First-principles data

Compound  Symmetry  Method  Result
Cu1 Hf1 S3 Tl1  Cmcm, #63  r2SCAN+rVV10  frequency of the lowest Γ-point optical mode 33 cm^-1; max. Gamma-point phonon frequency (incl. LO/TO splitting) 353 cm^-1
LaBr3(ClO2)2  P-1  r2SCAN+rVV10  frequency of the lowest Γ-point optical mode -22 cm^-1; max. Gamma-point phonon frequency (incl. LO/TO splitting) 834 cm^-1
MgIn2Se4  P21/m  r2SCAN+rVV10  frequency of the lowest Γ-point optical mode 30 cm^-1; max. Gamma-point phonon frequency (incl. LO/TO splitting) 321 cm^-1
Pt2 Rb1 Se3  R-3m, #166  r2SCAN+rVV10  frequency of the lowest Γ-point optical mode 44 cm^-1; max. Gamma-point phonon frequency (incl. LO/TO splitting) 232 cm^-1
F2 K2 O5 P2  C2/c, #15  r2SCAN+rVV10  frequency of the lowest Γ-point optical mode 40 cm^-1; max. Gamma-point phonon frequency (incl. LO/TO splitting) 1340 cm^-1
S2 Te1 Zr1  P21/m, #11  r2SCAN+rVV10  frequency of the lowest Γ-point optical mode 54 cm^-1; max. Gamma-point phonon frequency (incl. LO/TO splitting) 365 cm^-1
Ge2 Pb1 S4  Ama2, #40  r2SCAN+rVV10  frequency of the lowest Γ-point optical mode 18 cm^-1; maximum phonon frequency ω_max 411 cm^-1
CBBF  R32, #155  r2SCAN+rVV10  frequency of the lowest Γ-point optical mode 72 cm^-1; max. Gamma-point phonon frequency (incl. LO/TO splitting) 1383 cm^-1
Mo1 O6 Te1 Zn1  P21212, #18  r2SCAN+D4  frequency of the lowest Γ-point optical mode 61 cm^-1; max. Gamma-point phonon frequency (incl. LO/TO splitting) 986 cm^-1; lowest principal static relative permittivity 7.27
GaAlAs2  R3m  r2SCAN+rVV10  frequency of the lowest Γ-point optical mode 56 cm^-1; max. Gamma-point phonon frequency (incl. LO/TO splitting) 394 cm^-1
Cl1 I1 Tl1  I4/mmm, #139  r2SCAN+rVV10  frequency of the lowest Γ-point optical mode 24 cm^-1; max. Gamma-point phonon frequency (incl. LO/TO splitting) 191 cm^-1
As4 In2 Mg1 Sn1  I-42m, #121  r2SCAN+rVV10  frequency of the lowest Γ-point optical mode 58 cm^-1; max. Gamma-point phonon frequency (incl. LO/TO splitting) 304 cm^-1
Cl2 O3 Sb2 Zn1  Pnma, #62  r2SCAN+rVV10  frequency of the lowest Γ-point optical mode 5 cm^-1; max. Gamma-point phonon frequency (incl. LO/TO splitting) 810 cm^-1
Cs3 Hf2 Lu3 S10  Cm, #8  r2SCAN+rVV10  frequency of the lowest Γ-point optical mode 38 cm^-1; max. Gamma-point phonon frequency (incl. LO/TO splitting) 326 cm^-1
sodium trifluoroberyllate  P-1, #2  r2SCAN+rVV10  frequency of the lowest Γ-point optical mode 51 cm^-1; max. Gamma-point phonon frequency (incl. LO/TO splitting) 1040 cm^-1
calcium thiocyanate  P21/c, #14  r2SCAN+rVV10  frequency of the lowest Γ-point optical mode 38 cm^-1; max. Gamma-point phonon frequency (incl. LO/TO splitting) 2131 cm^-1